{"compound": "(101) face of α-cristobalite (SiO₂) bearing 4.9 single silanols (≡Si–OH) per square nanometre", "system": "reaction O-H* + O-Zr(NMe2)3* → (O)2Zr(NMe2)2* + HNMe2 (later ligand exchange; following O-H* + Zr(NMe2)4 → O-Zr(NMe2)3* + HNMe2; the grafted Zr is bonded to one O and one OH of the surface), 1.63 nm² cell", "method": "r²SCAN+rVV10", "remark": "the starting surface has a lower form; charges from the smooth valence density", "AIM charge of the reacting O atom in the transition structure [e]": -1.51, "AIM charge of the reacting H atom in the transition structure [e]": 0.59, "AIM charge of the reacting Zr atom in the transition structure [e]": 2.45, "AIM charge of the reacting N atom in the transition structure [e]": -1.27}